| crystal | space group | method | imaginary part of the interband dielectric function at 3 eV | imaginary part of the interband dielectric function at 5 eV |
|---|---|---|---|---|
| tetragonal In1 La6 Sb1 | P4/mmm, no. 123 | r2SCAN | 9.9 | 6.5 |